Calculated properties

| compound | space group | system | theory | remark | result |
|---|---|---|---|---|---|
| InGaZnO4 | P2/m | Zn vacancy next to an O vacancy (V_Zn–V_O), ordered cations, at the O site with nearest neighbours 2 Ga + 2 Zn (d_avg = 1.99 Å), spin moment 1 μB in the +1 charge state and 0 μB in the 0 charge state | HISS | one charge is never the lowest (negative U); such values missed their lab check | vertical emission energy if radiative (electron capture at charge +1) 1.64 eV; vertical photoionization energy (hole release from charge +1) 2.41 eV |
| C6H6* on Ru(10-15) | - | - | rev-vdW-DF2 | - | zero-point energy change on adsorption -0.05 eV; net Bader charge on the adsorbate -0.32 e; work function change on adsorption (one adsorbate per 1.35 nm²) -0.50 eV; highest harmonic wavenumber of the adsorbate 3093 cm-1 |
| α-cristobalite SiO2(101) with single silanols (one OH per surface Si) at 4.9 per nm² | - | reaction O-SiH(NMe2)2* + H2O + H2O → O-SiH(NMe2)(OH)* + HNMe2 + H2O (co-reactant's ligand exchange; following O-H* + SiH(NMe2)3 → O-SiH(NMe2)2* + HNMe2; the grafted Si is bonded to one O of the surface), cell cross-section 1.63 nm² parallel to the surface | RPBE//r2SCAN+rVV10 | not checked against measurements | co-adsorption energy of both molecules before reaction (negative if bound) -0.64 eV; reaction energy (from the separated reactants to the separated products) -0.34 eV; reaction energy (from the separated reactants to the separated products, at the best site found) -0.77 eV; reaction energy (from the separated reactants to the adsorbed products, before desorption) -0.56 eV; desorption energy of both gaseous products 0.21 eV |
| gas-phase reaction Rh(NO)⁻ → Rh⁻ + NO | - | - | ωB97M-V//ωB97X-D3(BJ) | not checked against measurements; unsure, as CCSD(T) disagrees; an atom's spin-orbit lowering may be too small | dissociation energy at 0 K 1.99 eV |
| non-crystalline Ga-Zn oxide of metal composition Ga:Zn = 1:5 | - | Zn atom (bonded to 4 O; 3.79 Å from the defect) at an O vacancy holding one H (charge -1; as H on metal; the missing O was bonded to 1 Ga and 2 Zn; nearest metals Zn at 1.8 Å, Zn at 2.1 Å, Zn at 2.7 Å, Zn at 2.7 Å and Ga at 2.9 Å) | r²SCAN | not checked against measurements; a learned potential made the glass; metals trap two of the electrons, and in HSE06 such forms are almost never as stable as charge +1; without the cell's charged background, about 0.2 eV higher per unit of positive charge; with the core hole its sign may differ | initial-state Zn 1s binding-energy shift (relative to its element's mean in the defect-free film) -0.67 eV; initial-state Zn 1s binding-energy shift (relative to the same atom without the defect) 0.04 eV |
| gaseous CrF5⁺ | - | singlet, in loosely held pieces, cation of: chromium pentafluoride | ωB97X-D3(BJ) | a ground state's spin is unsure | Hirshfeld charge on the Cr atom 1.08 e; least positive Hirshfeld charge on one F atom -0.05 e; most positive Hirshfeld charge on one F atom 0.11 e |
| an isolated pair of neutral Pd atoms | - | lowest electronic state found, head-on collision, by centre-of-mass energy | scalar-relativistic r2SCAN | not checked against measurements | distance of closest approach (at 1000 eV) 0.698 Å; distance of closest approach (at 3000 eV) 0.501 Å |
| CH2C(CH2)NCCHN* decomposition to CH2C(CH2)NC* + HCN* on an Ni-terminated δ-Ni2Si(100) slab with axes labelled so that b < a < c | - | - | optB88-vdW//rev-vdW-DF2 | not checked against measurements | reaction energy (each species adsorbed separately) 0.29 eV |